LDA gives SrPtIn(001) surface (P2_13, #198) (10.5-Å-thick slab) (remark: doubtful: it includes the strain energy of another functional's geometry) a surface energy γ of 0.90 J m⁻².
HSE06 gives Sc2RuAl3(10-10) surface (P6_3/mmc, #194) (9.1-Å-thick slab) (remark: doubtful: it includes the strain energy of another functional's geometry) a surface energy γ of 1.51 J m⁻².
PBEsol gives IrCo5Ni(100) surface (I4mm, #107) (6.3-Å-thick slab) a surface energy γ of 2.80 J m⁻².
TM predicts that La2PtSi2(010) surface (C2/m, #12) (4.3-Å-thick slab) (remark: doubtful: it includes the strain energy of another functional's geometry) has a surface energy γ of 1.42 J m⁻².
r2SCAN predicts that SrIr2Si2(100) surface (I4/mmm, #139) (8.2-Å-thick slab) has a surface energy γ of 1.64 J m⁻².
SevenNet-l3i5 (machine-learned potential) predicts that the (110) surface of RuNbO4 (I41md) (7.2 Å film) has a surface energy γ of 1.04 J m⁻².
HSE12s gives the (001) surface of Fe5Co6Si (Immm) (11.8 Å film) (remark: doubtful: it includes the strain energy of another functional's geometry) a surface energy γ of 2.75 J m⁻².
r2SCAN gives CuGeAsS(11-20) surface (R3m, #160) (7.6-Å-thick slab) a surface energy γ of 0.62 J m⁻².
r2SCAN+SOC predicts that MgLaSn(100) surface (P4/nmm, #129) (9.2-Å-thick slab) has a surface energy γ of 0.96 J m⁻².
r2SCAN+SOC gives RbAu2PSe4(010) surface (I222, #23) (12.0-Å-thick slab) (remark: doubtful: it includes the strain energy of another functional's geometry) a surface energy γ of 0.11 J m⁻².
MACE-MPA-0 (machine-learned potential) gives the (11-20) surface of SrYZn2Ga2 (P-3m1) (4.4 Å film) a surface energy γ of 0.94 J m⁻².
SOGGA gives the (100) surface of BaAuAl2Ge (I4mm) (8.9 Å film) (remark: doubtful: it includes the strain energy of another functional's geometry) a surface energy γ of 1.03 J m⁻².